{"compound": "RbK2TeH", "space_group": "P4/mmm", "system": "Se substituting for Te, 1 in 8", "method": "SevenNet-l3i5 (machine-learned potential)", "ΔE_sub [eV]": -0.10}
{"compound": "Hf4Co7Ge6", "space_group": "Im-3m", "system": "vanadium substituting for cobalt (6-fold site), 1 of 14 replaced", "method": "DFT-LDA", "remark": "doubtful: it includes the strain energy of another functional's geometry", "ΔE_sub [eV]": 0.51}
{"compound": "In2Ga6As5Sb3", "space_group": "P3m1", "system": "Sn substituting for Sb (next to 1 Ga and 3 In), 1 in 9", "method": "SG4", "remark": "doubtful: it includes the strain energy of another functional's geometry", "ΔE_sub [eV]": 0.23}
{"compound": "Cd3Hg3S2Te4", "space_group": "Pm", "system": "chlorine substituting for tellurium (ClTe) (site 3 of 4), 1 of 8 replaced", "method": "MACE-MPA-0 (machine-learned potential)", "ΔE_sub [eV]": -0.75}